DFT results

the Σ3 (110) twist grain boundary in rock-salt TiC
functional: LAK + Landauer transport
remark: the same calculation in r2SCAN missed its lab check on pure metals' clean boundaries
resistance-area product: 29.8 fΩ m²
mean electron reflectance: 90.6 %
G/A (Landauer): 0.03042 ×10¹⁵ S/m²

the Σ75 (7-51)[11-2] symmetric tilt grain boundary in fcc Rh
functional: LAK + Landauer transport
remark: the same calculation in r2SCAN missed its lab check
resistance-area product: 0.281 fΩ m²
mean electron reflectance: 39.8 %
G/A (Landauer): 1.415 ×10¹⁵ S/m²

Σ19 (116)[1-10] symmetric tilt grain boundary in bcc Ta
functional: PBEsol + Landauer transport
remark: the same calculation in r2SCAN missed its lab check
resistance-area product: 0.643 fΩ m²
mean electron reflectance: 53.8 %
G/A (Landauer): 0.8373 ×10¹⁵ S/m²

Mo(110)/RhAl(110) interface (bcc Mo, CsCl-type RhAl), stack given from the bottom up, 4/2 in-plane cell matching, maximum strain 2.9%, parallel close-packed rows
functional: PBEsol + Landauer transport
remark: the same calculation in r2SCAN missed its lab check on sharp joins of pure metals; an idealized interface
resistance-area product: 3.74 fΩ m²
mean probability of electron backscattering into the lower Mo for incidence from that side: 85.3 %
mean reflection probability, electrons incident from upper RhAl: 54.2 %
G/A (Landauer): 0.1865 ×10¹⁵ S/m²

the Σ3 (55-1)/(117)[1-10] asymmetric tilt grain boundary in CsCl-type RhAl
functional: r2SCAN + Landauer transport
remark: this method missed its lab check on pure metals' clean boundaries
resistance-area product: 4.07 fΩ m²
mean reflection coefficient for electrons arriving from the (55-1) grain: 62.2 %
mean reflection coefficient for electrons arriving from the (117) grain: 65.9 %
G/A (Landauer): 0.1573 ×10¹⁵ S/m²

Σ87 (11 -7 2)[11-2] symmetric tilt grain boundary in bcc Mo
functional: PBEsol + Landauer transport
remark: the same calculation in r2SCAN missed its lab check
resistance-area product: 0.815 fΩ m²
mean electron reflectance: 50.2 %
G/A (Landauer): 0.6153 ×10¹⁵ S/m²

Σ5 (310)[001] symmetric tilt grain boundary in CsCl-type NiAl
functional: PBEsol + Landauer transport
remark: the same calculation in r2SCAN missed its lab check on pure metals' clean boundaries
resistance-area product: 0.556 fΩ m²
mean electron reflectance: 35.9 %
G/A (Landauer): 0.6453 ×10¹⁵ S/m²

W/B/W sandwich with bcc (110) leads and an B coverage of 7 atoms/nm², from bottom to top, no twist between close-packed directions
functional: PBEsol + Landauer transport
remark: the same calculation in r2SCAN missed its lab check on sharp joins of pure metals; an idealized interface
resistance-area product: 0.474 fΩ m²
mean electron reflectance: 29.7 %
G/A (Landauer): 0.6263 ×10¹⁵ S/m²